First-principles data

Calculations on an O atom (in HO2; bonded to H and O, and to Zn of the surface) of reacted H2O2 (split into HO2 (on Zn) and H (on O)) on bare, unpassivated amorphous InGaZnO4 (adsorbate coverage of 0.86 per nm²) with PBEsol ΔSCF on r2SCAN+rVV10 geometries (remark: not checked against measurements; one small patch, and a learned potential made the glass; other products may be lower; less sure, as electrons probably drifted into a level that the hole pulls down) yield a ΔE_B(O 1s) relative to gas-phase H2O2 (O bonded to H and O) of -0.89 eV.